Calculated properties

According to r2SCAN+rVV10, monoclinic Sc6Sn2BiTe3 [#12] has a PDOS(EF) of tellurium 5p orbitals per eV per atom of Te of 0.049.

At the r²SCAN level, tetragonal SrAg3Ge [#107] shows a crystallographic density Dx of 7.10 g cm⁻³.

At the r²SCAN level, tetragonal La2RuAu [#123] shows an optical reflectivity R at 450 nm of 53 %, an optical reflectivity R at 550 nm of 55 %, an optical reflectivity R at 633 nm of 53 % and an optical reflectivity R at 650 nm of 53 %.

At the r²SCAN level, Ca3ScRh8 [R3m] shows a mean net atomic charge of Ca from Bader analysis of 1.33 e, a mean net atomic charge of Sc from Bader analysis of 1.64 e and a mean net atomic charge of Rh from Bader analysis of -0.71 e.

At the r2SCAN+U level, monoclinic Li5V(PO4)2F2 [#14] shows a modulus of elasticity in shear of 46.7 GPa, a Young's modulus of 118 GPa, a Poisson's coefficient ν of 0.27, a crystallographic density Dx of 2.94 g cm⁻³, a bulk modulus of 83.8 GPa and an elastic anisotropy (universal index) of 0.32.

According to r²SCAN, rhombohedral Sr4Ti3Nb2O15 [#166] has a modulus of elasticity in shear of 116 GPa, a Young's modulus of 291 GPa, a Poisson's coefficient ν of 0.25, a crystallographic density Dx of 5.04 g cm⁻³, a bulk modulus of 194 GPa and an elastic anisotropy (universal index) of 0.08.

According to HSE06, orthorhombic Ba2OI2 [#72] has a computed minimum direct band gap of 4.27 eV, a computed energy gap including spin-orbit interaction of 3.82 eV and a computed direct band gap with SOC of 4.10 eV.

According to r2SCAN+rVV10, monoclinic Cs2Be2S3 [#15] has a second-order elastic constant C11 of 43.8 GPa, a second-order elastic constant C12 of 7.9 GPa, a second-order elastic constant C13 of 14.3 GPa, a second-order elastic constant C22 of 33.2 GPa, a second-order elastic constant C23 of 14.4 GPa and a second-order elastic constant C33 of 26.0 GPa.

At the r²SCAN level, orthorhombic Ca2Pt3Ge4 [#64] shows a mean net atomic charge of Ca from Bader analysis of 1.37 e, a mean net atomic charge of Pt from Bader analysis of -0.99 e and a mean net atomic charge of Ge from Bader analysis of 0.05 e.

At the r²SCAN level, tetragonal WPd6Cu [#123] shows a 5d orbital population per W atom (occupied states) of 4.6, an EF-referenced center of mass of the occupied W 5d partial DOS of -3.44 eV, a 4d orbital population per Pd atom (occupied states) of 9.3, an EF-referenced center of mass of the occupied Pd 4d partial DOS of -3.10 eV, a 3d orbital population per Cu atom (occupied states) of 9.8 and an EF-referenced center of mass of the occupied Cu 3d partial DOS of -1.88 eV.

According to HSE06, ZnCo(PO4)(OH) [P-1] has a computed energy band gap of 4.43 eV.

According to r²SCAN, monoclinic Hf2NiRh [#11] has a mean net atomic charge of Hf from Bader analysis of 1.56 e, a mean net atomic charge of Ni from Bader analysis of -1.28 e and a mean net atomic charge of Rh from Bader analysis of -1.83 e.

According to r²SCAN, cubic CeMnNi4 [#216] has a density of states at the Fermi level of 0.45 per eV per atom.

At the r²SCAN level, rhombohedral YAuAl4Ge2 [#166] shows a mean net atomic charge of Y from Bader analysis of 1.69 e, a mean net atomic charge of Au from Bader analysis of -4.13 e, a mean net atomic charge of Al from Bader analysis of 1.85 e and a mean net atomic charge of Ge from Bader analysis of -2.48 e.

At the r²SCAN level, tetragonal Y5Si2B8 [#127] shows a cell volume per atom of 14.2 Å^3/atom.

According to r2SCAN+rVV10, LiTl4Np3Te8 [R-3m] has a mean net atomic charge of Li from Bader analysis of 0.91 e, a mean net atomic charge of Tl from Bader analysis of 0.48 e, a mean net atomic charge of Np from Bader analysis of 1.64 e and a mean net atomic charge of Te from Bader analysis of -0.97 e.

According to r2SCAN+rVV10, monoclinic C12H16Br2N2Na2O7S2 [#5] has a second-order elastic constant C11 of 25.5 GPa, a second-order elastic constant C12 of 8.9 GPa, a second-order elastic constant C13 of 7.2 GPa, a second-order elastic constant C22 of 31.4 GPa, a second-order elastic constant C23 of 13.8 GPa and a second-order elastic constant C33 of 21.2 GPa.

According to r²SCAN, tetragonal Sr4Au3Bi [#139] has a real part of the relative permittivity at 633 nm of -5.6 and an Im(ε) at 633 nm of 21.

At the r²SCAN level, orthorhombic K3Ba2F8 [#65] shows a magnetization of 0.047 T and a spin polarization at the Fermi level of -100 %.

According to r²SCAN, tetragonal Pd2RhSn [#119] has a cell volume per atom of 15.8 Å^3/atom.

According to r²SCAN, orthorhombic CrFe5Co6 [#71] has a magnetization of 2.34 T and a spin polarization at the Fermi level of 67 %.

At the r²SCAN level, tetragonal CaMgAg5 [#119] shows a second-order elastic constant C11 of 101 GPa, a second-order elastic constant C12 of 68.0 GPa, a second-order elastic constant C13 of 44.9 GPa, a second-order elastic constant C33 of 127 GPa, a second-order elastic constant C44 of 18.1 GPa and a second-order elastic constant C66 of 32.1 GPa.

According to r²SCAN, LaCu2As2 [P4/nmm] has an electric field gradient Vzz at La of 0.39 ×10²¹ V/m², a (Vxx − Vyy)/Vzz at the La site of 0.00, a La quadrupolar coupling constant CQ (absolute value) of 1.95 MHz and a frequency of the uppermost La NQR line of 0.418 MHz.

According to r²SCAN, monoclinic Pt7Cu3 [#12] has an unscreened plasma energy of the conduction electrons of 4.66 eV, a minimum unscreened plasma energy over polarizations of 3.68 eV, a −ε1/ε2 at 633 nm of 0.83, a total solar absorptance of an opaque surface of 24 %, a luminous transmittance of a 10 nm thick film of 19 % and a hyperbolic bandwidth of 0.00 eV.